Computed values

[hybrid DFT (HSE06)] zinc-blende ZnS (space group No. 216), Ag_Zn-Na_Zn associate (remark: the host may rearrange around Ag_Zn–Na_Zn(+1)): net spin magnetic moment ms at defect charge +1 = 1 Bohr magnetons